Calculated properties

We ran HSE06 on a N dopant on an O site adjacent to a W dopant on a Hf site in ordered Hf0.5Zr0.5O2 [Pc] (polar orthorhombic phase, Hf and Zr in alternate (001) planes, charge 0, spin 1/2, on the O site with 2 Hf and 1 Zr at a mean 2.11 Å, about C1 symmetry, nucleus: O with 1 Hf at 2.02 Å and 2 Zr at 2.03 to 2.14 Å, 2.77 Å from the atom with the most spin) and found that its principal ¹⁷O hyperfine value (smallest in size) is -18.6 MHz, its principal ¹⁷O hyperfine value (middle in size) is -18.8 MHz, its principal ¹⁷O hyperfine value (largest in size) is -26.0 MHz and its core-polarization part of the isotropic ¹⁷O hyperfine coupling is 1.39 MHz.

We ran a mean-field microkinetic model on optB88-vdW//rev-vdW-DF2 (worse than guessing on published processes) on thermal-mode ALD of TiN, step 1 TiF4, step 2 H2, step 3 NH3, on the TiN(100) growth surface with both N and Ti in the terminating layer (doses: 10 Pa for 2 s then 100 Pa for 10 s then 100 Pa for 10 s, with 5 s purges) (remark: this model missed its lab check; the model lacks some of a nitride's states, so a lack of growth may be false; no growth of TiN; that may be false, as this functional puts deposition too far uphill) and found that its net N growth per cycle (400 °C) is 0.00 atoms/nm² and its net Ti growth per cycle (400 °C) is 0.00 atoms/nm².

We ran r²SCAN on r²SCAN+rVV10 geometries on a Si atom (in SiH2; bonded to 2 H, and to Cl and Si of the surface) of reacted SiH2 (turned into ClH2Si (with Cl from the slab, on Si)) on Cl–Si(100)(2×1) with one Si–Cl bond per dimer atom (coverage 0.85 per nm²) (remark: other products may be lower) and found that its Bader charge of Si (ground state) is 2.16 e, its Bader charge of Si (with the core hole, counting its charge) is 1.04 e and its adsorbate's gain of Bader electrons with the core hole (which overstates the charge transfer) is 1.30.

We ran r²SCAN with HSE06 band edges on a Ta dopant on a Ga site in ordered Ga0.75Al0.25P [P-43m] (an ordered alloy, in the growth that favours it most, with chemical potentials relative to the elements of -1 eV for Ta and 0 eV for Ga) (remark: not checked against measurements) and found that its formation energy with Fermi level at valence band top (charge +2) is 1.64 eV, its formation energy with Fermi level at valence band top (charge +1) is 2.08 eV, its formation energy with Fermi level at valence band top (charge 0) is 3.10 eV, its formation energy with Fermi level at valence band top (charge -1) is 5.29 eV and its formation energy with Fermi level in mid gap is 3.10 eV.

When CF2CCHCCF on Al/Cu-terminated θ-CuAl2(101) is calculated with detailed balance with unit sticking on RPBE//rev-vdW-DF2 (remark: the same calculation in rev-vdW-DF2 missed its lab check on binding energies), the log10 of the desorption rate constant in s⁻¹ (200 °C) is -6.3, the log10 of the desorption rate constant in s⁻¹ (300 °C) is -1.7 and the log10 of the desorption rate constant in s⁻¹ (400 °C) is 1.5.

We ran optB88-vdW//rev-vdW-DF2 on the reaction Ru(acac)2(CO)2* + O* → Ru(CH3C(O)CHC(CH2)O)(acac)(CO)2* + OH* on Ru(0001) precovered with 7.5 O per nm² (1.59 nm² cell, acac: acetylacetonate) (remark: the same calculation in rev-vdW-DF2 missed its lab check on clean surfaces' barriers) and found that its activation barrier from the separately adsorbed reactants is 1.08 eV.

We ran r2SCAN on an O atom (bonded to 1 Ga and 3 Zn; 3.17 Å from the defect) at interstitial H (charge -1; as a hydroxyl; nearest metals Zn at 2.6 Å, Zn at 2.6 Å, Zn at 2.6 Å, Ga at 2.6 Å and Zn at 2.8 Å) in a-In–Ga–Zn–O with cation ratio In:Ga:Zn = 1:3:6 (remark: such values missed their lab check; a learned potential made the glass; it may ionize in a larger cell; metals trap two of the electrons, and in HSE06 such forms are almost never as stable as charge +1; includes a lasting rearrangement of the glass) and found that its quadrupole coupling C_Q of ¹⁷O is -2.63 MHz and its field-gradient asymmetry η is 0.74.

When a B dopant on a Si site adjacent to antisite C on the Si sublattice in beta-SiC (3C polytype, charge 0, spin 1/2, about Cs symmetry, nucleus: Si with 4 C at 1.87 to 1.91 Å, 1.91 Å from the atom with the most spin, mean of 2 alike) is calculated with DD-PBE0 on HSE06 geometries, the net spin on the atom (in its Voronoi cell) is 0.009 electrons.

We ran RPBE//rev-vdW-DF2 on SiH4(ads) → SiH3(ads) + H(ads) on TaSi2(10-12) (Si termination, Br precoverage 7.9 nm⁻²) (1.53 nm² cell) (remark: the surface itself rearranges; an adsorbed state may be short-lived; the layer has a lower arrangement that the search missed; the layer rearranges into a higher form than its reference, and a lower one may exist; may include a further rebuilding of the surface; getting through the layer probably has a higher barrier) and found that its reverse activation barrier from the separately adsorbed products is 0.59 eV.

When antisite Al on the N sublattice in 2H-AlN (net spin 0 μB at charge +4 and 1 μB at charge +3) is calculated with HSE06 (remark: the same atoms are lower as another defect; one charge is never the lowest (negative U); an unsure charge correction; such values missed their lab check), the relaxation energy (charge +4, from the geometry of charge +3) is 1.46 eV and the relaxation energy (charge +3, from the geometry of charge +4) is 1.15 eV.

We ran HSE06 on r²SCAN geometries on one Ni interstitial in carbon-doped oxide (SiCOH) with a methyl-to-Si ratio of 1/3 (charge -1, Fermi level at mid-gap, mean over cells' lowest sites) (remark: not checked against measurements; the glass is a bond-switching model) and found that its solution energy (against a free Ni atom) is 1.17 eV.

When Ca on Ga's site in zinc-blende GaSb [F-43m] (with the pure elements as reservoirs) is calculated with HSE06 (remark: an unsure finite-size correction; not checked against measurements), the formation energy with Fermi level in mid gap is 0.49 eV, the most stable charge with Fermi level in mid gap is -1 e, the formation energy with Fermi level at valence band top (charge 0) is 0.91 eV and the formation energy with Fermi level at valence band top (charge -1) is 0.93 eV.

When an As dopant on a Ge site adjacent to an As dopant on a Ge site in rutile GeO2 (charge +1, spin 1/2, about C2v symmetry, nucleus: O with 1 As at 1.88 Å and 2 Ge at 1.88 to 1.93 Å, 1.88 Å from the atom with the most spin, mean of 2 alike) is calculated with PBEsol on HSE06 geometries (remark: this charge is never the stable one), the isotropic ¹⁷O hyperfine coupling a is -73.0 MHz, the axial ¹⁷O hyperfine coupling b (A∥ = a + 2b) is -11.2 MHz, the quadrupole coupling eQVzz/h of ¹⁷O is 8.27 MHz and the net spin on the atom (in its Voronoi cell) is 0.071 electrons.

We ran ωB97M-V/SMD//B3LYP-D4 with no outer waters on the [In(C3H7NO2)(OH)(H2O)4]2+ cation in aqueous media (octahedral, singlet, ligand bound by 1 carboxyl O, protonated at amine N; ligand, in any protonation state: L-alaninate) and found that its HOMO energy is -10.900 eV, its LUMO energy (may be a diffuse state) is 0.078 eV, its continuum solvation energy is -882.9 kJ/mol and its dipole moment (about the center of mass) is 18.28 D.

When Ga on Hf's site near the interface of amorphous HfO2 on amorphous InGaZn4O7 (2.1 Å into the amorphous HfO2 from interface 2, at a site bonded to 8 O, Fermi level at the VBM of amorphous InGaZn4O7, against α-Ga and hcp Hf) is calculated with HISS (remark: one site in one model; a hybrid's energy for a metal is a doubtful reference; not checked against measurements), the formation energy (charge +2) is 3.22 eV, the formation energy (charge +1) is 4.79 eV, the formation energy (charge 0) is 7.79 eV and the formation energy (charge -1) is 9.47 eV.

We ran LC-ωPBE-D3(BJ)/SMD//B3LYP-D4 on aqueous-phase scission of the germanium–oxygen bond in Ge(SiH3)3-OH (a molecular model for SiGe) by the F⁻ ion (3 further explicit waters, etchant at 1 mol/L, an alternative to the lowest path found, associative path) (remark: this method missed its lab check; rough, as a constrained structure stands in for a saddle) and found that its Gibbs energy barrier at 25 °C (largest rise from the reactants or any minimum reached first) is 88.1 kJ/mol.

We ran RPBE on r²SCAN geometries on dissolved Rh in Ta2C [P-3m1] (rich limits set by the pure elements or spontaneous vacancies, ignoring other compounds) (remark: not checked against measurements) and found that its equilibrium activation energy of diffusion as an interstitial, from its most stable site (Ta-rich) is 6.42 eV and its equilibrium activation energy of diffusion as an interstitial, from its most stable site (C-rich) is 7.41 eV.

We ran HSE06 on a Zr dopant on a Hf site adjacent to a H interstitial in monoclinic HfO2 (charge 0, spin 1/2, about C1 symmetry, nucleus: Zr with 7 O at 2.14 to 2.25 Å and 1 H at 2.34 Å, part of the defect and with the most spin) (remark: this charge is never the stable one) and found that its net spin on the atom (in its Voronoi cell) is 0.480 electrons, its net s spin on the atom (in its PAW sphere) is 0.040 electrons, its net d spin on the atom (in its PAW sphere) is 0.361 electrons and its net f spin on the atom (in its PAW sphere) is 0.001 electrons.

When FE Hf0.5Zr0.5O2(111) (Pca2_1) between (111)-oriented platinum plates with no voltage across them (6 cation planes thick, ordered alloy, fcc Pt strained to fit the film, abrupt single-domain model, polarization counted from cubic fluorite, with 1/2 O removed and 1/2 N added for each outermost cation at its top interface) is calculated with PBEsol with a finer k-mesh on r²SCAN+rVV10 geometries (remark: not checked against measurements; an electrode reconstructed; an energy is sensitive to the k-mesh), the energy difference between the polarities (polarized up minus down) is 0.27 J/m².

When the 17 non-hydroxyl O atoms (those within 4 Å of the defect) at interstitial H (charge -1; as a hydroxyl; nearest metals Ga at 2.6 Å, In at 2.7 Å, Ga at 2.8 Å, Ga at 2.9 Å and Ga at 3.2 Å) in amorphous In-Ga oxide (In:Ga = 1:5) is calculated with r2SCAN (remark: not checked against measurements; a learned potential made the glass; metals trap two of the electrons, and in HSE06 such forms are almost never as stable as charge +1; includes a lasting rearrangement of the glass; without the cell's charged background, about 0.2 eV higher per unit of positive charge), the mean initial-state O 1s binding-energy shift (relative to the same atoms without the defect) is 0.04 eV.

We ran r²SCAN on r²SCAN+rVV10 geometries on the reaction Si-H + CH3OH → Si-OCH3 + H2 of one molecule with one Si-H bond in hydrogenated amorphous Si network (H12Si108) in which 10% of the atoms are H (at one 1.5 Å bond picked for a low transition state, with the attacked Si bonded to H at 1.50, Si at 2.32, Si at 2.36 and Si at 2.37 Å, and the leaving H to 1 Si) (remark: barely checked against measurements; a learned potential made the glass; other bonds change too; probably about 0.2 eV too low, to judge by coupled cluster on molecules; includes the molecule's move from another atom, where it may react more easily) and found that its activation barrier (from the molecule's lowest state beside the bond) is 1.54 eV.

We ran RPBE//rev-vdW-DF2 on H2 on Al/Co-terminated CoAl(110) with 6.6 preadsorbed H atoms/nm² (0.91 nm² cell) (remark: the same calculation in rev-vdW-DF2 missed its lab check on clean surfaces; a stray imaginary mode, so a lower structure may lie near; an adsorbed state may be short-lived; only a state on top of the layer, and a chemisorbed one may have been missed) and found that its adsorption energy (negative if bound) is 0.01 eV.

When the reaction Al(N(CH3)2)3* → Al(N(CH3)2)2* + N(CH3)2* on Al/Ni-terminated NiAl(110) precovered with 2.4 Me-amd per nm² (1.64 nm² cell, Me-amd: N,N'-dimethylacetamidinate) is calculated with harmonic transition-state theory on r²SCAN+rVV10//rev-vdW-DF2 (remark: the same calculation in rev-vdW-DF2 missed its lab check on clean surfaces' barriers; the saddle has no imaginary mode on a rigid slab; any barrier to entering the layer is left out; may be too fast, as any rise to the separated fragments isn't counted), the log10 of the reaction probability per collision from the gas (300 °C, if the layer doesn't block it) is -0.4.

When the removal of one surface atom as GeO(g) on H-capped Ge(111) (H:Ge = 1:1 in the top layer) carrying 21.7 adsorbed O per nm² (1.25 nm² cell) is calculated with HSE06//r²SCAN+rVV10 (remark: not checked against measurements; a rebuilt layer, which a real surface needn't reach; an upper bound), the removal energy (at the easiest site found, with any ligands taken from the surface) is 4.05 eV.